WNiB2 (Pnma), temperature: 1600
functional: PET-MAD, by classical dynamics at 300 K
linear thermal expansion coefficient at 300 K from molecular dynamics with a universal interatomic potential: 8.9 ppm/K